Simulation summary

[r2SCAN+rVV10] 1T-NbSe2 in #164: energy of formation = -0.96 eV per atom
[r2SCAN+rVV10] triclinic Cd8Hg3RuTe12 in #1: energy of formation = -0.30 eV per atom
[r2SCAN] rhombohedral HfLi2MoO6 in #146: energy of formation = -2.67 eV per atom
[r2SCAN+rVV10] tetragonal CaMoO4 in #141: energy of formation = -2.73 eV per atom [experimental value: CaMoO4 (I41/a): formation enthalpy = -1541.4 kJ/mol (single crystal, 298 K)]
[r2SCAN+rVV10] tetragonal CSi2ThW2 in #123: energy of formation = -0.46 eV per atom
[optB88-vdW] trigonal Sb4Se4Sn in #164: energy of formation = -0.25 eV per atom
[r2SCAN] rhombohedral Co8CuZr3 in #160: energy of formation = -0.16 eV per atom
[HSE06] MgCd7O8 in Fm-3m: energy of formation = -1.22 eV per atom
[r2SCAN] orthorhombic La3NZn in #62: energy of formation = -0.80 eV per atom
[r2SCAN] cubic B6Co20V3 in #225: energy of formation = -0.19 eV per atom
[r2SCAN+D4] HfTe3 in P21/m: energy of formation = -0.73 eV per atom
[r2SCAN] rhombohedral Bi6NpO12 in #148: energy of formation = -1.69 eV per atom
[r2SCAN] monoclinic Ga3La3Ni2 in #12: energy of formation = -0.59 eV per atom
[r2SCAN+rVV10] layered perovskite IrO4Sr2: energy of formation = -2.25 eV per atom
[r2SCAN] cubic PtV7 in #229: energy of formation = -0.25 eV per atom
[r2SCAN] tetragonal As2CuTm in #129: energy of formation = -0.91 eV per atom
[r2SCAN] tetragonal Au3Pd4Sn in #139: energy of formation = -0.28 eV per atom
[r2SCAN] orthorhombic AuLa4Rh3 in #25: energy of formation = -0.80 eV per atom
[r2SCAN] anti-K2NiF4-type Ca4OP2, spin polarisation off: energy of formation = -1.91 eV per atom
[r2SCAN] triclinic AgHgO2 in #2: energy of formation = -0.27 eV per atom
[LDA] hexagonal B2LaNi8Sr in #191: energy of formation = -0.36 eV per atom
[r2SCAN] La2Pd4GaGe3 in P4mm: energy of formation = -0.88 eV per atom
[r2SCAN] tetragonal GeHfPd5 in #123: energy of formation = -0.74 eV per atom
[r2SCAN] orthorhombic Ge2O6Sn in #72: energy of formation = -1.64 eV per atom
[r2SCAN] triclinic AsCaP2 in #2: energy of formation = -0.72 eV per atom
[r2SCAN] huntite C4CaMg3O12: energy of formation = -2.26 eV per atom [experimental value: formation enthalpy = -4548 kJ/mol (huntite, 298 K)]
[r2SCAN+rVV10] orthorhombic AgNaSb2 in #63: energy of formation = -0.11 eV per atom
[LDA] tetragonal Ga2Ti in #141: energy of formation = -0.52 eV per atom
[r2SCAN+rVV10] orthorhombic BeNPr in #63: energy of formation = -1.10 eV per atom
[r2SCAN] Heusler AgAuZn2: energy of formation = -0.16 eV per atom
[r2SCAN] orthorhombic Al2Mo in #63: energy of formation = -0.32 eV per atom
[r2SCAN+rVV10] orthorhombic BeN2Si in #33: energy of formation = -1.45 eV per atom